Simulation summary

[r2SCAN+U] Ni₃O₈Zn₂ (C2/m), at 300 kelvin: κ_L along a = 13 W/(m K), lattice thermal conductivity κ_l in the b direction = 18 W/(m K), lattice thermal conductivity along the c axis = 22 W/(m K)
[HSE06 with spin–orbit coupling] Ba₂HfS₅Zn (Cmc2₁): electrical conductivity per relaxation time σ/τ of the undoped material at 900 K = 5.3e-05 ×10¹⁸ per Ω m s
[DFT (r2SCAN)] Rh2B (Pnma): highest phonon energy ħω_max = 72 meV
[r2SCAN+rVV10] CsMgCl3 (P63/mmc), at 300 K: phonon frequency at which cumulative κ_lat reaches 50% of the total = 100 cm⁻¹, phonon frequency at which cumulative κ_lat reaches 90% of the total = 259 cm⁻¹
[r2SCAN+U] CaSc2VO6 (P1): P_sp = 102 μC/cm2, barrier height for polarisation switching, upper bound = 202 meV per atom
[r2SCAN+U] MoO₄Sc (Pbcn): calculated lowest direct bandgap = 1.22 eV
[hybrid DFT (HSE06)] α-B (R-3m), B 1s core level: core-electron binding energy (CEBE) measured from the VB top = 187.55 eV
[r2SCAN+U] CrFeIrO₆ (P-31c), at 600 kelvin: median mean free path of heat carriers = 10 nm, κ-weighted median phonon speed = 3.1 km s⁻¹, median relaxation time of heat-carrying phonons = 2.8 ps